DFT results

crystal & symmetry & case & theory & result \\
\hline
rhombohedral Bi2Se3 & R-3m & interstitial P & DD-RSH-CAM & d$_{NN}$(P–Se) at q = +5 2.20 angstrom; d$_{NN}$(P–Se) at q = +3 2.28 angstrom; d$_{NN}$(P–Se) at q = +1 2.29 angstrom; d$_{NN}$(P–Se) at q = -1 2.21 angstrom \\
MgZn$_{3}$Se$_{4}$ & P-43m & P$_\text{Mg}$, an ordered alloy & DD-RSH-CAM & d$_{NN}$(P–Se) at q = +3 2.24 angstrom; magnitude of the P displacement from its lattice site for defect charge +3 0.06 angstrom; d$_{NN}$(P–Se) at q = +2 2.36 angstrom; magnitude of the P displacement from its lattice site for defect charge +2 0.02 angstrom; d$_{NN}$(P–Se) at q = +1 2.49 angstrom; magnitude of the P displacement from its lattice site for defect charge +1 0.01 angstrom \\